Computed values

At the DFT (PBE) level, an isolated sheet of Sn2GeSe6 (P-31m) (layer number N = 1) (remark: doubtful: it includes the strain energy of another functional's geometry) shows a formation energy of -0.26 eV/atom.

According to DFT (PBE), beta-Nb2N (11-20) (film thickness 7.8 Å) has a surface energy per unit area of 2.90 J m⁻².

According to PW91, Cu3BrI2 (100) (Imm2) (film thickness 6.3 Å) has a calculated bandgap of 1.65 eV.

At the PBE0 level, substitutional tin in diamond-cubic Ge (substitution level 1/32) shows a calculated widest DOS gap near the Fermi level EF of 0.831 eV and a calculated electronic gap between occupied and empty levels of 0.831 eV.

According to r2SCAN meta-GGA, a neutral Al-on-Cu antisite in PtNiCuAl3 (P4mm) (24-atom cell, from the pure elements) has a formation energy E_f of 1.17 eV.

At the MACE-MPA-0+D3(BJ) (machine-learned potential) level, tantalum replacing zirconium in Hf2ZrSe6 (P-3m1) (substitution level 1/4) shows a substitutional energy of 1.64 eV.

According to DFT-LDA, a (110) surface slab of CoAl (~8 Å thick, outermost Al replaced by Pt) has a calculated bandgap of 0.00 eV.

According to DFT (PBEsol), TiSi (Cmmm) has a unit-cell parameter a of 3.615 Å, a lattice parameter b of 4.126 Å and a length of lattice vector c of 3.785 Å.

At the DFT (PBE) level, ferroelectric LiNbO3 (11-20) (film thickness 7.7 Å) shows an E_vac − E_CBM of 4.29 eV. In experiments on LiNbO3 (R3c), the electron affinity is 1.5 eV.

According to MACE-MPA-0 (machine-learned potential), ordered Cd0.5Zn0.5Sn0.25Ge0.75O3 (R3) has a bulk modulus of 85 GPa.

According to DFT-LDA, BiYO2Te (100) (I4mm) (film thickness 3.9 Å) has a surface energy per unit area of 0.79 J m⁻².

At the r2SCAN meta-GGA level, Ga2AlAsSb2 (C2) shows a calculated widest DOS gap near the Fermi level EF of 0.551 eV and a calculated electronic gap between occupied and empty levels of 0.551 eV.

According to SCAN, Hf6CN5 (C2/m) has a density of states within about 0.4 eV of the Fermi energy of 0.255 states/eV per atom.

According to PET-OMAD-S+D3(BJ) (machine-learned potential), InGa2Se2S (Cm) has a G_VRH of 20.57 GPa, a Hill Young's modulus EH of 51.99 GPa and a Hill-averaged Poisson ratio of 0.264.

According to PW91, SnPbGe2 (Pmm2) has a density of states within about 0.4 eV of the Fermi energy of 0.211 states/eV per atom.

According to DFT (PBE), TiW (Cmmm) has a density of states within about 0.2 eV of the Fermi energy of 1.337 states/eV per atom and an average band velocity magnitude at EF of 4.173 10⁵ m/s.

According to HSE06 hybrid DFT, the neutral oxygen vacancy in AlInO3 (R3c) (supercell size: 40 atoms) has a calculated widest DOS gap near the Fermi level EF of 2.744 eV and a calculated electronic gap between occupied and empty levels of 2.744 eV.

At the MACE-MPA-0 (machine-learned potential) level, ZnSnO3 (C2/m) shows a bulk modulus of 121 GPa.

At the PBE+D3(BJ) level, the (110) surface of SnGe (F-43m) (10.8 Å film, hydrogen-capped) shows a VBM depth below vacuum of 4.43 eV.

According to DFT (PBE), ordered Sn0.5Ge0.5S0.5Se0.5 (110) (Pmc21) (film thickness 14.6 Å) has a calculated bandgap of 0.79 eV.

According to r²SCAN+D3(BJ), a sheet of Sn3SSe5 (Cm) (2 layers) (remark: doubtful) has an E_vac − E_CBM of 5.19 eV.

At the DFT (PBEsol) level, the (100) surface of CaGaN (P4/nmm) (5.3 Å film) shows a mean nearest-neighbour (NN) spacing of 1.988 Å, an extent of the slab's atomic coordinates along the surface normal of 3.848 Å and a separation of the closest pair of atoms of 1.799 Å.

According to RPBE, ZrNiGe2 (100) (Pmn21) (film thickness 5.9 Å) has an electron work function of 4.00 eV.

According to DFT (PBEsol), the (010) surface of GaAlSe3 (Cc) (6.8 Å film) has a VBM depth below vacuum of 5.72 eV.